Calculated properties

According to rVV10, C₁₈H₁₀F₂N₂O₄ (P1̄) (at 1 GPa) has a mean density of states in a window of roughly ±0.4 eV centred on E_F of 0.086 states/eV per atom.
At the AM05 level, Al₂B₂NAs₃ (Amm2) (on the lattice of Ga2B2NAs3) shows a mean density of states in a window of roughly ±0.2 eV centred on E_F of 0.135 states/eV per atom.
At the DFT (r2SCAN) level, IrPtNi₂Si₅ (Imm2) shows a formation energy of -0.40 eV per atom.
At the DFT (PBEsol) level, Mn₅Ga₃ (I4/mcm) (remark: without LO-TO splitting) shows a highest Γ-point phonon frequency of 322 1/cm.
At the hybrid DFT (HSE06) level, Cd₅BeS₅Te (P3m1) shows an average electron effective mass of 0.17 m₀.
According to MS-PBEl, SrHOCl (P6₃mc) (+2.25% biaxial strain in the (11-20) plane) has an average electron effective mass of 0.44 m₀.
According to DFT (PBEsol), FeCo₉Pt₂ (P3m1) has a mean density of states in a window of roughly ±0.4 eV centred on E_F of 0.990 states/eV per atom, a spin polarization near the Fermi level of -50.10 % and a largest atomic spin magnetic moment of 2.638 μ_B.
According to DFT (r2SCAN), FeMg₆Ge₂ (P6̄2m) has a mean density of states in a window of roughly ±0.2 eV centred on E_F of 0.483 states/eV per atom and a spin polarization near the Fermi level of -26.65 %.
At the hybrid DFT (HSE06) level, HfSnSSe₃ (Cm) (remark: doubtful) shows a calculated lowest direct band-gap energy E_dir of 0.839 eV.
According to rigid-ion Morse (force field), Sr3Sc4O9 (R3) (remark: doubtful) has a K_0 of 132 GPa.
According to DFT (r2SCAN), MgCu₂Ga (I4̄m2) has a mean density of states in a window of roughly ±0.2 eV centred on E_F of 0.288 states/eV per atom and a mean Fermi velocity ⟨v_F⟩ of 9.140 10⁵ m/s.
According to rMS-RPBEl, Ag₇Pb₃ (C2/m) has a mean density of states in a window of roughly ±0.2 eV centred on E_F of 0.314 states/eV per atom.